DFT results

We ran r2SCAN on HSE06 geometries on C on N's site next to C on N's site in h-BN (space group P63/mmc) (at the measured lattice, charge -1, spin 1/2, about C2v symmetry, nucleus: B with 1 N at 1.47 Å and 2 C at 1.48 Å, 1.48 Å from the atom with the most spin) (remark: in a test radical the isotropic part was over 25% off the all-electron value) and found that its isotropic component of the boron-11 hyperfine interaction is -23.2 MHz and its ¹¹B anisotropic hyperfine constant b (A∥ = a + 2b) is -3.49 MHz.